Computed values

CuPd2AuSn2 [P-3m1]
functional: r²SCAN
density of states within about 0.2 eV of the Fermi level: 0.264 states/eV per atom

barium scandium zirconium sulfide (BaSc$_{2}$ZrS$_{4}$) [C2/m], -0.75% biaxial strain parallel to (001)
functional: GGA-PBE
density of states within about 0.2 eV of the Fermi level: 0.390 states/eV per atom
energy relative to the unstrained cell: 1.045 meV/atom
mean in-plane stress, positive in tension: -0.984 GPa

TiNbSiGe [Pmmm]
functional: GGA-PBEsol
density of states within about 0.2 eV of the Fermi level: 0.557 states/eV per atom

Ta-W-Co compound TaWCo$_{6}$ [P4/mmm]
functional: r²SCAN
density of states within about 0.2 eV of the Fermi level: 0.846 states/eV per atom

Ni-Rh-Al compound NiRh$_{4}$Al$_{5}$ [P4/m]
functional: GGA-PBE
density of states within about 0.2 eV of the Fermi level: 0.409 states/eV per atom

copper oxide (CuO) [Cmce], +1.2% biaxial strain parallel to (001)
functional: LDA
density of states within about 0.2 eV of the Fermi level: 0.789 states/eV per atom

Zr$_{2}$SSe$_{3}$ [P3m1], in the unit cell of Mo$_{2}$SSe$_{3}$
functional: PBE+D3(BJ)
density of states within about 0.2 eV of the Fermi level: 0.650 states/eV per atom

Rb-K-Ag compound RbKAg$_{2}$ [Fm$\bar{3}$m], under 2 GPa pressure
functional: LDA (VWN)
density of states within about 0.2 eV of the Fermi level: 0.136 states/eV per atom